When the reaction O-SiMe2(NMe2)* + N2O → O-SiMe(NMe2)(OMe)* + N2 (oxidant's insertion; following O-H* + SiMe2(NMe2)2 → O-SiMe2(NMe2)* + HNMe2; the grafted Si is bonded to one O of the surface) on α-cristobalite SiO2(101) with 4.9 single silanols per nm² (1.63 nm² cell) is calculated with r2SCAN+rVV10 (remark: not checked against measurements), the activation barrier from the adsorbed state is 2.66 eV, the TS energy vs. separated reactants is 2.37 eV, the reverse activation barrier measured from the adsorbed final state is 5.44 eV and the maximum uphill energy along the full pathway through desorption, from any state to any later one is 2.66 eV.
We ran rev-vdW-DF2//r2SCAN+rVV10 on the etch step (*Si)GeF3 + HCl(g) → *SiH + GeClF3(g) (HCl breaking the last Ge-Si back bond) on Si(111) with a single hydrogen atom chemisorbed on each first-layer silicon atom (1.15 nm² slab model) (remark: r2SCAN+rVV10 missed its lab check on barriers; a lower path may exist) and found that its energy barrier from the adsorbed reactants to the transition state is 1.92 eV, its E_TS (relative to separated reactants) is 1.66 eV and its E(TS) − E(adsorbed products) is 1.57 eV.